[rev-vdW-DF2] the reaction Ru(acac)2(CO)2* + H* → Ru(acac)(CO)2* + Hacac* on Ru(0001), Hacac: acetylacetone (enol), acac: acetylacetonate (remark: this method missed its lab check; a lower path, on which other bonds change too, may exist; only an estimate, as no saddle converged): activation energy E_a (reference: reactants adsorbed separately) = 1.08 eV
[PBE0-D3(BJ) on r2SCAN+rVV10 geometries] hydrogenated amorphous silicon carbon nitride (SiCN:H) with 39 at.% H (model composition Si36N22C28H54), reaction Si-C + HCl → Si-Cl + H-C of one molecule with one Si-C bond, for one 1.85 Å bond taken as typical, with C (coordinated to 1 H and 3 Si, at 106°, 110° and 116° to the bond) displaced from the attacked Si (coordinated to 1 H, 1 N and 2 C) (remark: the glass is a bond-switching model; the highest of 2 saddles): calculated supercell bandgap at the Γ point in the transition state = 5.45 eV
[one-shot HSE06 on r2SCAN+rVV10 orbitals and geometries] unsupported (011) nanosheet comprising 8 cationic layers of orthorhombic Pca21-ZrO2, polar c axis, in-plane lattice parameters relaxed, as-cut surface areas, clean surfaces, faces labeled by the as-cut polarization (remark: not checked against measurements; the film left that phase as it relaxed, and what it became depends on the search; the k-mesh can miss a band edge): ionisation energy of the positively polarised face = 7.61 eV, ionization energy (IE) at the face with negative polarization charge = 7.61 eV, electron affinity (EA) on the face with positive polarisation charge = 2.02 eV, P− surface electron affinity = 2.02 eV, calculated energy gap (counting any surface states) = 5.59 eV
[PBEsol at r2SCAN's lattice] HfZrO4 in Pc, C on O's site, polar orthorhombic phase, Hf and Zr in alternate (001) planes, charge +2, at a 4-fold site of O, C1 symmetry: interatomic distance d_C–O from the defect C, averaged over 2 adjacent O atoms = 1.471 Å
[r2SCAN+rVV10] BCl3 on a suspended single layer of MoS2, coverage 0.72 × 10¹⁴ cm⁻², molecular state: net Bader charge of the adsorbate = -0.01 e, E_vac(after adsorption) − E_vac(before adsorption) = -0.01 eV
[HSE06 ΔSCF on r2SCAN+rVV10 geometries] OH-terminated amorphous Al2O3 (7.2 OH nm⁻²), Cl atom (bonded to Nb; one of 5 alike) of intact adsorbed NbCl5, surface coverage 0.90 nm⁻² (remark: not checked against measurements; one small patch, and a learned potential made the glass; the surface is metastable, as it has a lower form): Cl 2p3/2 binding energy shift vs. Nb-bonded Cl in gaseous NbCl5 (Cl–Nb bond length 2.32 Å) = -1.34 eV
[ωB97M-V/SMD//B3LYP-D4] reaction NH2OH + Ti(OH)3(NHTi(OH)3) → Ti(OH)3(ONH2) + Ti(OH)3(NH2) in aqueous solution, 1 mol dm⁻³ in pure water, undissociated forms, no explicit solvent (remark: checked against only a few measurements): reaction Gibbs energy Δ_rG at 25 °C = -100.0 kJ mol⁻¹, electronic reaction energy = -94.5 kJ mol⁻¹
[DFT-r2SCAN] peroxy linkage formed by self-trapped holes (charge state +2) in an amorphous oxide of In and Ga in the atomic ratio 1:2, on atoms at most a few Å from an O site at the VB maximum, starting bond distances to Ga/In/In = 1.95/2.14/2.23 Å, E_C − E_F = 0, ref. perfect film (remark: a learned potential made the glass; not checked against measurements, and a related check on crystals missed; one site in one model): charged-state formation energy (q = +2) = 2.58 eV
[DFT-r2SCAN] amorphous Ga2O3, O atom (bonded to 3 Ga; 3.81 Å from the defect) at interstitial H (charge -1; as a hydroxyl; nearest metals Ga at 2.4 Å, Ga at 2.4 Å, Ga at 2.5 Å, Ga at 2.8 Å and Ga at 3.2 Å) (remark: such values missed their lab check; a learned potential made the glass; metals trap two of the electrons, and in HSE06 such forms are almost never as stable as charge +1; includes a lasting rearrangement of the glass): ¹⁷O quadrupole coupling C_Q (eQV_zz/h) = 5.94 MHz, EFG asymmetry parameter η = 0.52
[HSE06 on r2SCAN+rVV10 geometries] polar Pca2₁ Hf0.5Zr0.5O2 containing Mg on 9.38% of cation sites together with compensating O-site vacancies on 4.69% of O sites, no applied stress, one SQS realization with cell contents Zr15Hf14Mg3O61 (remark: not checked against measurements): calculated energy gap (counting any defect levels) = 5.22 eV
[DFT-r2SCAN] O-deficient site (V_O) with 2 F added, close to the a-HfO2/a-In3GaZn2O8 interface, 0.1 Å from interface 1 on the amorphous HfO2 side (remark: one site in one model; a lower structure may be missing; not checked against measurements): E_b relative to 2 free F atoms (positive if bound), E_F at the VBM of a-In3GaZn2O8 = 6.69 eV, total energy gain from adding 2 free F atoms, with the Fermi level in the middle of the gap of amorphous In3GaZn2O8 = 7.87 eV, energy released on binding 2 free F atoms, for E_F = E_CBM of amorphous In3GaZn2O8 = 9.06 eV
[DFT-PBEsol] SrTiO3 in the perovskite structure with 1 vacant Sr site and 1 vacant O site for every 4 formula units, minimum-energy configuration among those sampled, fully optimized, P1 symmetry, a ≤ b ≤ c in pseudocubic notation, monodomain, clamped-cell response at 0 K (remark: the same calculation in r2SCAN+rVV10 missed its lab check; functionals disagree on whether it's polar; seems to include a switch that may be irreversible; the cell is polar, so this may be a frozen ferroelectric's response; omits the quantum motion that keeps real SrTiO3 non-polar): dielectric constant along c between fields of ±1 MV/cm = 127, field-induced polarisation along c at 1 MV/cm, stiffer sense = 3.33 μC/cm², energy-storage density W at E = 1 MV/cm (E ∥ c, stiffer polarity) = 1.52 J/cm³, field-induced polarization at 1 MV/cm along c (softer field polarity) = 18.94 μC/cm², energy storage density at 1 MV/cm in the softer direction along the c axis = 2.81 J/cm³